First-principles data

Formula & System & Functional & Remark & Energy of adsorption, negative when adsorption is favorable [eV] \\
\hline
Ta(NMe2)5 adsorbed on Si(111), with one H on each top Si atom & coverage 0.87 per nm², intact & HSE06-D3//r2SCAN+rVV10 & not checked against measurements & -0.77 \\
TaF₅ adsorbed on silanol-terminated α-quartz SiO₂(0001), 9.7 geminal Si–OH nm⁻² & coverage 0.70 per nm², intact & RPBE-D3//r2SCAN+rVV10 & the same calculation in r2SCAN+rVV10 missed its lab check; counts from the monomer, though the vapour can be largely dimers & -0.85 \\
SiMe2Cl2 adsorbed on hydroxylated monoclinic HfO2(-111), with 2.3 terminal OH and 2.3 bridging OH per nm² & coverage 0.76 per nm², intact & ωB97M-V//r2SCAN+rVV10 & not checked against measurements; partly dissociated, with a bond stretched by over 18%; at best metastable, as a reacted form is lower in r2SCAN+rVV10 & -1.31 \\
PF₅ bound to hydroxylated α-Al₂O₃(0001), areal density of bridging OH 15.3/nm² & coverage 0.73 per nm², intact & r2SCAN+rVV10 & not checked against measurements; at best metastable, as a reacted form is lower in r2SCAN+rVV10; a bond of the surface opens & -1.27 \\